r2SCAN+rVV10 gives BiGaZrO5 (Pbam) an energy of formation of -2.40 eV per atom. r2SCAN predicts that Lu3CuO5 (P6_3/mcm) has a volume of 11.4 Å³ per atom. r2SCAN+rVV10 gives the MgSb2S4 (0 0 1) surface (C2/m) a surface energy of 0.16 J/m². r2SCAN+rVV10 gives Ag4Se (I4/m) a density of 9.45 g/cm³, an energy above competing phases of 69 meV/atom, a cohesive energy of 3.08 eV/atom and a states at Fermi level of 0.13 per eV per atom.